Computed values

rev-vdW-DF2 run on cyclo[CH2CH2CHCHCH] adsorbed on Ni-terminated δ-Ni2Si(100) (axes b < a < c) (remark: this method missed its lab check) finished: ΔE_form (ref. CH4(g) and H2(g)) = 3.90 eV
r²SCAN-D4//ωB97X-D3(BJ) run on gas-phase dissociative ionization e⁻ + Mn(MeCp)(CO)2 → Mn(MeCp)(CO)⁺ + CO + 2 e⁻ (remark: not checked against measurements; a ground state's spin is unsure) finished: thermochemical threshold at 0 K = 8.06 eV
DFT-r2SCAN run on Ge-I, C_i, at the measured lattice, charge 0, Cs symmetry, local vibrational mode: the 3rd highest of 3 (remark: the ground state's spin is unsure) finished: ¹²C→¹³C isotope shift of the harmonic frequency for the defect's C atom = -3.5 cm^-1
r²SCAN+rVV10//rev-vdW-DF2 run on the reaction cyclo[C(CHCH3)CHCHCHCH]* → cyclo[C(CCH3)CHCHCHCH]* + H* on Al/Ni-terminated NiAl(110) (remark: not checked against measurements) finished: reaction energy at infinite separation of the adsorbed species = 0.45 eV
r²SCAN+rVV10 run on individual Au atom on free-standing graphene with a pore-6 defect (six atoms of one ring removed), its 6 edge atoms each decorated with a single H, TS for passing through the sheet finished: perpendicular distance from the mid-plane of the sheet = 0.00 Å, atoms-in-molecules (AIM) charge on Au = -0.03 e, μ_Au (Hirshfeld) = 0.46 μ_B, net magnetic moment (spin) = 1 μ_B, d_min(Au–H) = 2.03 Å, deformation energy, E_def, of the 2D sheet = 0.63 eV
transition-state theory on r²SCAN+rVV10 run on bare (110) face of tungsten, reaction MoCl5 → MoCl4* + Cl* at a full inhibitor layer of diethyl disulfide (bound by Et2S2 → 2 C2H5S*; 2.7 per nm²), less one molecule per cell,, 1.48 nm² slab cell, gas phase at 10 Pa (remark: not checked against measurements; from a constrained structure, not a true saddle; the inhibitors move aside, over an unknown barrier; the product can fall back, so it assumes a further step that takes 1 s; with estimated vibrations) finished: log10(r_net / s⁻¹) per site at 250 °C, competing reactions neglected = -4.7, log10(r_net / s⁻¹) per site at 400 °C, competing reactions neglected = -3.5, log10(r_net / s⁻¹) per site at 550 °C, competing reactions neglected = -2.7
optB88-vdW//rev-vdW-DF2 run on reaction Ir(acac)(CO)* → Ir(acac)* + CO* on Al/Ir-terminated IrAl(110), acac: acetylacetonate (remark: the same calculation in rev-vdW-DF2 missed its lab check; the barrier may be far too high, as the path may not begin at the reactant's lowest pose) finished: activation barrier relative to the adsorbed reactant = 0.63 eV
DFT-r2SCAN run on amorphous In-Ga-O with In:Ga = 1:2, O atom (bonded to 1 In and 2 Ga; 3.94 Å from the defect) at an O vacancy holding one H (charge +1; as H on metal; the missing O was bonded to 4 Ga; nearest metals Ga at 1.8 Å, Ga at 2.0 Å, Ga at 2.2 Å, Ga at 2.2 Å and Ga at 3.3 Å) (remark: not checked against measurements; a learned potential made the glass; without the cell's charged background, about 0.2 eV higher per unit of positive charge; with the core hole its sign may differ) finished: initial-state ΔBE(O 1s) vs. the O mean in the defect-free film = 0.40 eV, initial-state chemical shift of the O 1s XPS binding energy from the same atom's defect-free value = 0.56 eV
r²SCAN+rVV10 run on bare α-Al2O3(0001), etch step CH3Cl(g) → CH3 (on 1 O) + Cl (on 1 Al) (CH3Cl breaking its C-Cl bond), 1.37 nm² cell finished: interatomic Cl-C distance in the activated complex (bond cleaved by the reaction) = 2.37 Å, minimum possible magnitude of the TS imaginary frequency = 480 cm^-1
r²SCAN+rVV10 run on cubic MgO (110) slab model (rock salt, Fm-3m, 10 cation layers, no substrate), bare surfaces (remark: not checked against measurements) finished: surface energy γ (mean of both faces) = 2.7 J/m^2, energy relative to the bulk rock salt (Fm-3m) phase = 418.4 meV per cation, size of the vacuum-level shift from one face to the other = 0.00 eV
r²SCAN+rVV10 run on perovskite NaTaO3, (001) film at -2% biaxial strain, space group Pnma (remark: not checked against measurements) finished: effective coordination number of Ta = 6, largest tantalum shift from the ideal position = 0.00 Å, largest oxygen shift from the ideal position = 0.50 Å
detailed balance with unit sticking on rev-vdW-DF2 run on SiCl4 on the Si-terminated (10-12) surface of TaSi2 (remark: this method missed its lab check on binding energies) finished: log10 k_des (s⁻¹) at 200 °C = 11.9, log10 k_des (s⁻¹) at 300 °C = 12.5, log10 k_des (s⁻¹) at 400 °C = 12.8
ωB97X-D3(BJ) run on the gas-phase abstraction MoO2Br2 + CH3 → MoO2Br + CH3Br finished: ΔS_rxn at 298 K and 1 bar = 24.0 J/(mol K), ΣZPE(products) − ΣZPE(reactants) = 15.5 kJ/mol
DFT-r2SCAN run on underdense amorphous InGaZnO4 of density 5.24 g/cm³, Ga atom (bonded to 4 O; 2.89 Å from the defect) at an O vacancy holding one H (charge +1; as H on metal; the missing O was bonded to 1 In, 1 Ga and 1 Zn; nearest metals Zn at 1.9 Å, In at 2.2 Å, Zn at 2.7 Å, Ga at 2.9 Å and In at 3.2 Å) (remark: such values missed their lab check; a learned potential made the glass) finished: gallium-71 quadrupolar coupling C_Q = 26.6 MHz, ηQ = 0.53
DFT-r2SCAN run on CuAl2 [I4/mcm], free-standing 3.11 nm thick (110) film, 29 atomic layers, both faces Al-terminated and cut 1.35 Å above the next Al layer, 300 K, current along [001] (remark: not checked against measurements) finished: G_ball/W = 35.3 G₀/nm, ballistic electrical conductance divided by cross-section area = 0.880 ×10¹⁵ S/m², ratio of ballistic conductance per cross-sectional area to that of the bulk = 0.790, conductivity ratio σ/σ_bulk assuming equal, constant relaxation times = 0.657
B2GP-PLYP-D3(BJ)//ωB97X-D3(BJ) run on gas-phase ion-pair formation e⁻ + LaMeCl2 → LaMeCl⁺ + Cl⁻ + e⁻ (remark: not checked against measurements) finished: thermochemical threshold at 0 K = 7.35 eV